## the reaction MoHOF3* → MoOF3* + H* on Mo(110)
r²SCAN+rVV10//rev-vdW-DF2 results
remark: this method puts whole depositions too far uphill
reaction energy (each species adsorbed separately): -0.68 eV

## the reaction Al(N(CH3)2)2(iPr-amd)* → Al(N(CH3)2)(iPr-amd)* + N(CH3)2* on Al/Ni-terminated NiAl(110), iPr-amd: N,N'-diisopropylacetamidinate
r²SCAN+rVV10//rev-vdW-DF2 results
remark: this method puts whole depositions too far uphill
reaction energy (each species adsorbed separately): -0.29 eV

## cubic ZnSe, substitutional Hf impurity at the Zn site (HfZn)
r²SCAN with HSE06 band edges + a polaron self-interaction correction results
zero phonon line (hole capture at charge +1): 1.66 eV
relaxation energy (hole capture at charge +1): 0.26 eV
mean phonon energy (hole capture at charge +1): 24 meV
lower bound on the Huang Rhys factor (hole capture at charge +1): 10.9
classical barrier to nonradiative capture (hole capture at charge +1): 1.84 eV
emission width at 300 K (hole capture at charge +1): 0.28 eV

## the reaction Ru(tmm)* → Ru* + tmm* on Ru/Si-terminated CsCl-type RuSi(110), tmm: trimethylenemethane
harmonic transition-state theory on r²SCAN+rVV10//rev-vdW-DF2 results
remark: the same calculation in rev-vdW-DF2 missed its lab check on barriers
log10 of the forward rate constant in s⁻¹ (200 °C): -7.9
log10 of the forward rate constant in s⁻¹ (300 °C): -4.3
log10 of the forward rate constant in s⁻¹ (400 °C): -1.7
log10 of the backward rate constant in s⁻¹ (300 °C, per site at unit coverages): 2.4

## Ti(CH3CH(CH3)OH)(CH3CH(CH3)O)N adsorbed on N/Ti-terminated TiN(100)
RPBE//rev-vdW-DF2 results
remark: the same calculation in rev-vdW-DF2 missed its lab check
formation energy (against Ti(s), CH4(g), H2O(g), NH3(g) and H2(g)): 4.21 eV

## a-Si3N4 with 4.3 NH2/nm² and 4.3 NH/nm², reaction Mo(CO)6 → MoC6O6(NH2)* (in which the surface's Si-N bond parts, with what it took from the surface in brackets) at a full inhibitor layer of acetylacetone (enol) (bound by Hacac + NH2* → C5H7O2* + NH3; 3.4 per nm²), less one molecule per cell,, 1.16 nm² periodic slab model
ωB97M-V//r²SCAN+rVV10 results
remark: not checked against measurements; its edge-sharing tetrahedra may be unusually reactive; one patch of a glass that a learned potential made; the slab has a lower form
reaction energy (from the separated reactants to the adsorbed products): 0.16 eV

## polar orthorhombic (Pca21) ZrO2, (111) film at -1% biaxial strain, uniform polarization reversal through the tetragonal structure
r²SCAN+rVV10 results
volume per cation site (at the transition state): 33.73 Å³
calculated band gap (at the transition state): 4.7 eV

## reaction IrO2Br(g) → IrO2(g) + Br(g)
ωB97M-V//ωB97X-D3(BJ) results
remark: not checked against measurements
bond dissociation energy at 0 K: 2.79 eV